DFT results

[r²SCAN shifted to the HSE06 gap] FeGeOSe in Pca2_1, #29: calculated optical absorption onset relative to Eg = 0.18 eV, lowest photon energy with direct absorption coefficient α_dir ≥ 10 μm⁻¹ = 2.59 eV, linear absorption coefficient (direct transitions, 589 nm) = 0.00 per μm, theoretical maximum power conversion efficiency of a 0.5 μm thick solar cell from direct absorption = 13.7 %